| Formula | Symmetry | Case | Theory | Result |
|---|---|---|---|---|
| Ca4CdSn2 | R-3m | at 4 GPa | PBEsol | DOS near EF (about ±0.2 eV) 0.269 states/eV per atom |
| ScAgGa | P-62m | - | HSE06 | DOS near EF (about ±0.2 eV) 0.201 states/eV per atom |
| HfRh | P4/mmm | same cell size and shape as TaRh | WC | DOS near EF (about ±0.2 eV) 0.849 states/eV per atom; average vF 6.059 10⁵ m/s |
| EuCo4Sb3 | P4/mmm | - | HSE06 | DOS near EF (about ±0.2 eV) 0.263 states/eV per atom; spin polarization near EF 12.13 %; largest atomic spin magnetic moment 7.011 Bohr magnetons |